YRhTe (space group Pnma) was studied in DFT (r2SCAN), where its bulk modulus equals 103 GPa.
Within hybrid DFT (HSE06), trigonal BaPb$_2$Cl$_6$ (space group P31c) is found to have a calculated least direct gap of 4.38 eV.
Within DFT (r2SCAN), ScMoGe (space group I4/mmm) is found to have a bulk modulus of 136 GPa.
hexagonal K$_2$SO$_4$ (space group P6$_3$mc) was studied in DFT-PBE, where its formation energy equals -1.84 eV per atom. Experiment gives K2SO4 (arcanite, Pnma) a formation enthalpy of -1437.8 kJ/mol (298 K).
Within hybrid DFT (HSE06), orthorhombic Li$_2$CuP (space group Cmcm) is found to have a calculated least direct gap of 0.90 eV and a density of 3.06 g/cm³.
Within DFT (r2SCAN), orthorhombic CuFeS$_2$ (space group Pna2$_1$) is found to have a formation energy of -0.53 eV per atom. Experiment gives CuFeS2 (tetragonal, I-42d) a formation enthalpy of -190.4 kJ/mol (298 K).
Within hybrid DFT (HSE06), SrTa2O3(BO3)2 (space group R32) is found to have a calculated band gap of 5.50 eV.
orthorhombic LiCrTcO$_4$ (space group Cmc2$_1$) was studied in hybrid DFT (HSE06), where its calculated band gap equals 2.32 eV.
hexagonal InNbS$_2$ (space group P$\bar{6}$m2) was studied in r2SCAN+rVV10, where its formation energy equals -1.02 eV per atom.
Cs2SeBr6 (space group P-3m1) was studied in r2SCAN+rVV10, where its density equals 4.47 g/cm³, its energy above competing phases equals 39 meV/atom and its cohesive energy equals 2.53 eV/atom.
triclinic Mn$_4$F$_{11}$ (space group P1) was studied in r2SCAN+U+rVV10, where its largest atomic moment equals 4.01 μB, its magnetisation equals 1.00 T and its lead of parallel spins over the best other order equals 11 meV per magnetic atom.
Within r2SCAN+rVV10, AlBi2K3 (space group Ibam) is found to have a volume of 39.1 Å³ per atom.
CsCl-type RhZn was studied in DFT (r2SCAN), where its formation energy equals -0.44 eV per atom.
triclinic LiNi$_2$F$_5$ (space group P$\bar{1}$) was studied in DFT-PBE, where its net magnetic moment equals 0.25 μB per atom.
cubic Cs$_2$NiBr$_6$ (space group Fm$\bar{3}$m) was studied in DFT-PBE, where its density equals 4.10 g/cm³, its energy above competing phases equals 7 meV/atom and its cohesive energy equals 2.59 eV/atom.
Within band alignment (HSE06, as a correction to r2SCAN), tetragonal BaHfN$_2$(0 0 1) surface (space group P4/nmm) (against: water) is found to have a margin for making hydrogen at pH 7 by HSE06 of 3.93 eV, a margin for making oxygen at pH 7 by HSE06 of -2.85 eV and a limiting margin for splitting neutral water by HSE06 of -2.85 eV.
monoclinic Ag$_2$CdSnS$_4$ (space group Pc) was studied in r2SCAN+rVV10, where its formation energy equals -0.44 eV per atom. In the lab, Ag2CdSnS4 (phase not stated) shows a formation enthalpy of -383.3 kJ/mol (298 K).
Within r2SCAN+rVV10, RbCaBi (space group Pnma) is found to have a net magnetic moment of 0.00 μB per atom.
Within DFT (r2SCAN), KUOsO6 (space group P4/nmm) is found to have a largest atomic moment of 1.12 μB, a magnetisation of 0.00 T and a lead of parallel spins over the best other order of -109.6 meV per magnetic atom.
tetragonal BaAuGe$_3$ (space group I4mm) was studied in DFT (r2SCAN), where its formation energy equals -0.47 eV per atom.
Within DFT (r2SCAN), tetragonal RbGdS$_4$ (space group P4/nbm) is found to have a volume of 24.8 Å³ per atom.
GaAl3Te6 (space group P1) was studied in DFT (r2SCAN), where its density equals 4.66 g/cm³, its energy above competing phases equals 14 meV/atom and its cohesive energy equals 3.23 eV/atom.
Within DFT (r2SCAN), monoclinic Sr$_2$CaRuO$_6$ (space group P2$_1$/c) is found to have a density of 5.03 g/cm³, a cohesive energy of 5.31 eV/atom and a states at Fermi level of 0.47 per eV per atom.
Cl6NiRb2V (space group Fm-3m) was studied in DFT-PBE, where its formation energy equals -1.34 eV per atom.